Simulation summary

Formula & Space group & Case & Functional & Result \\
\hline
ordered Ge0.75Si0.25 & No. 115 & +1.5% shear, axes [100] and [001] & GFN1-xTB (tight binding) & softest optical mode frequency at q = 0 (negative if unstable) 70.18 cm-1 \\
Lu1 S2 Ta1 & No. 187 & - & PBEsol & computed electronic band gap 0.0 eV \\